Ti3Au deposited on CdS(10-10) by r²SCAN with HSE06 band edges (remark: this method failed its lab check) => barrier height ΦBn 0.14 eV, barrier height ΦBp 2.02 eV
MgO(001) covered by Cu(001) by r²SCAN+rVV10 with HSE06 band edges => barrier height ΦBn 3.59 eV
NiSi2 deposited on Si(100), with segregated Ir by r²SCAN with HSE06 band edges (remark: this method failed its lab check) => barrier height ΦBn 0.36 eV, barrier height ΦBp 0.76 eV
TiCu2Al deposited on 3C-SiC(100) by r²SCAN with HSE06 band edges (remark: this method failed its lab check) => barrier height ΦBn 0.39 eV, barrier height ΦBp 1.83 eV
Sc5Si3 deposited on AlGaN2(0001) by r²SCAN with HSE06 band edges (remark: this method failed its lab check) => barrier height ΦBn 0.16 eV, barrier height ΦBp 4.02 eV
Co2MnGe(110)/cubic CdS(110) by r²SCAN+rVV10 with HSE06 band edges (remark: this method failed a lab check: a barrier's change between two metals on one substrate) => barrier height ΦBn -0.19 eV, barrier height ΦBp 2.30 eV
Nb3Au2 deposited on CdZnTe2(110) by r²SCAN with HSE06 band edges (remark: this method failed its lab check) => barrier height ΦBn 0.84 eV, barrier height ΦBp 0.64 eV
IrSi deposited on Si(100), with segregated Ag by r²SCAN with HSE06 band edges (remark: this method failed its lab check) => barrier height ΦBn 0.61 eV, barrier height ΦBp 0.51 eV
Pm-3m ScAl3(100) on P42/mnm GeO2(100) by r²SCAN+rVV10 with HSE06 band edges (remark: this method failed a lab check: a barrier's change between two metals on one substrate) => barrier height ΦBn -0.24 eV, barrier height ΦBp 3.99 eV
Ru(10-11)/ScAlN2(110) [wurtzite (10-10)] by r²SCAN+rVV10 with HSE06 band edges (remark: this method failed a lab check: a barrier's change between two metals on one substrate) => barrier height ΦBn 2.16 eV, barrier height ΦBp 2.05 eV
a-Al0.8Ca0.2O1.02N0.25/monolayer MoS2 gate stack by r²SCAN with hybrid band edges (remark: a learned potential made the glass; this method failed its lab check) => conduction band offset ΔEc (positive if lower in MoS2) 2.554 eV, valence band offset ΔEv (positive if lower in Al0.8Ca0.2O1.02N0.25) 1.006 eV
Cr deposited on Ge(100) by r²SCAN with HSE06 band edges => barrier height ΦBn 0.70 eV, barrier height ΦBp -0.04 eV
a-Si0.8Er0.2O1.9/GaN gate stack by r²SCAN with hybrid band edges (remark: a learned potential made the glass; this method failed a lab check: barrier for electrons; 4f levels left out) => conduction band offset ΔEc (positive if lower in GaN) 3.54 eV
NbPtSi deposited on GaP(100) by r²SCAN with HSE06 band edges (remark: this method failed its lab check) => barrier height ΦBn 1.17 eV, barrier height ΦBp 1.06 eV
Ca deposited on Ga2AsP(110) by r²SCAN with HSE06 band edges (remark: this method failed a lab check: a barrier's change between two contacts on one III–V crystal; this method failed a lab check: a barrier's change between two nitrides or other such compounds on Si or Ge) => barrier height ΦBn 0.92 eV, barrier height ΦBp 0.89 eV
PrB6(111)/TbPO4(110) by r²SCAN+rVV10 with HSE06 band edges (remark: this method failed a lab check: a barrier's change between two metals on one substrate; 4f levels left out) => barrier height ΦBn 2.67 eV, barrier height ΦBp 5.24 eV